Relaxed structures from a DFT study of the aqueous cleavage of the Si-Cl bond of Si(SiH3)3-Cl (a cluster model of silicon after a halogen's etch) by HF; 4 further explicit waters

They can include metastable forms and fragments. Learned potentials proposed many of the starting structures.

The reactants' complex (1 Cl, 1 F, 18 H, 4 O and 4 Si atoms, singlet), relaxed in B3LYP-D4 in a continuum of water:
28
pbc="F F F"
Si 2.813 -1.898 -0.567
Si 0.54 -2.325 -0.167
Si -0.915 -1.006 -1.459
Si -0.014 -2.482 2.111
Cl 0.314 -4.322 -0.94
F 0.506 0.245 0.992
O -2.614 2.556 -0.453
O -0.213 3.36 -1.416
O -1.872 1.245 1.828
O 1.604 1.994 -0.137
H 3.088 -2.052 -2.02
H 3.207 -0.531 -0.145
H 3.635 -2.89 0.175
H -1.334 -1.78 -2.658
H -2.129 -0.653 -0.682
H -0.246 0.236 -1.915
H 1.07 -1.926 2.96
H -1.28 -1.762 2.398
H -0.198 -3.914 2.47
H -1.013 0.842 1.572
H -3.011 1.909 -1.056
H -1.108 3.088 -1.078
H -0.152 4.313 -1.249
H 0.919 2.539 -0.648
H -2.404 2.044 0.369
H -2.438 0.492 2.057
H 2.215 1.626 -0.797
H 1.029 1.052 0.455

The products' complex (1 Cl, 1 F, 18 H, 4 O and 4 Si atoms, singlet), relaxed in B3LYP-D4 in a continuum of water:
28
pbc="F F F"
Si -0.606 -3.212 0.445
Si -0.933 -1.397 1.901
Si 0.57 0.381 1.584
Si -3.17 -0.738 2.183
Cl -1.743 -0.322 -0.79
F -0.505 -2.013 3.405
O 3.401 2.245 -0.825
O -0.778 2.608 -1.366
O 1.421 1.827 -2.437
O 0.813 -0.659 -2.551
H -1.864 -3.622 -0.231
H 0.422 -2.913 -0.584
H -0.119 -4.383 1.232
H -0.13 1.685 1.454
H 1.433 0.177 0.393
H 1.468 0.475 2.772
H -3.352 0.718 1.952
H -4.089 -1.489 1.29
H -3.586 -1.021 3.588
H 0.574 2.21 -1.994
H 4.267 2.195 -1.262
H 3.427 1.558 -0.138
H -0.641 3.065 -0.521
H -1.169 1.734 -1.12
H 2.207 1.98 -1.806
H 1.255 0.812 -2.499
H 1.433 -1.24 -2.081
H -0.004 -0.66 -1.994

An intermediate (1 Cl, 1 F, 18 H, 4 O and 4 Si atoms, singlet), relaxed in B3LYP-D4 in a continuum of water:
28
pbc="F F F"
Si 2.535 -0.973 -2.198
Si 1.472 0.598 -0.829
Si 1.616 2.857 -1.415
Si 1.276 0.082 1.446
Cl 3.968 1.044 -0.088
F -0.194 0.298 -1.323
O -2.408 1.327 -0.002
O -3.091 -1.053 0.681
O -2.445 -1.591 3.122
O -1.427 -2.159 -0.933
H 3.485 -0.318 -3.134
H 3.277 -1.974 -1.388
H 1.542 -1.722 -3.025
H 0.328 3.345 -1.991
H 2.671 3.082 -2.438
H 1.915 3.7 -0.229
H 1.616 1.253 2.295
H 2.162 -1.051 1.819
H -0.12 -0.318 1.79
H -1.602 1.108 -0.514
H -2.098 1.878 0.734
H -2.871 -0.069 0.486
H -2.844 -1.248 1.653
H -2.447 -1.582 0.08
H -3.042 -1.191 3.775
H -1.573 -1.201 3.304
H -0.794 -2.76 -0.508
H -0.906 -1.364 -1.171
